formula; space group; theory; result
Ti4FeZn3; P4/mmm; r²SCAN; net magnetic moment μ 0.00 μB per atom
Fr2AgNiF6; I4/mmm; HSE; "largest absolute integrated magnetization in any Ni atomic sphere 1.68 μ_B; largest absolute integrated magnetization in any Ag atomic sphere 0.55 μ_B"
Cu3Zn3Te2O12; I2_13; r²SCAN; "Cu–O nearest-neighbor distance 1.92 Å; Te–O nearest-neighbor distance 1.93 Å; Zn–O nearest-neighbor distance 2.02 Å"
MgNi2Ge2; I4/mmm; r²SCAN; "electric field gradient (EFG) Vzz at magnesium nuclei -0.21 ×10²¹ V/m²; magnesium electric field gradient (EFG) asymmetry parameter 0.00; Mg NQCC (absolute value) 0.990 MHz; Mg NQR frequency ν_NQR (highest line) 0.297 MHz; electric field gradient (EFG) Vzz at nickel nuclei 0.43 ×10²¹ V/m²; nickel electric field gradient (EFG) asymmetry parameter 0.00"
Ca3Hf3MoN8; R-3m; r²SCAN; "C11 393 GPa; C12 88.9 GPa; C13 67.7 GPa; C33 314 GPa; C44 100 GPa; C14 -7.5 GPa"
Pd3Au2Zn; Cmmm; r²SCAN; DOS(EF) 0.26 per eV per atom
Sr2FeScAsO3; P4/nmm; r²SCAN; "bandgap pressure coefficient αP -17.5 meV/GPa; theoretical band gap volume deformation potential 1.56 eV; theoretical direct band gap deformation potential ∂Eg,dir/∂ln V 1.91 eV; d ln M/d ln V 0.52; bulk modulus of elasticity 88.7 GPa"
AcGeMoO6; P312; HSE; largest absolute integrated magnetization in any Mo atomic sphere 0.54 μ_B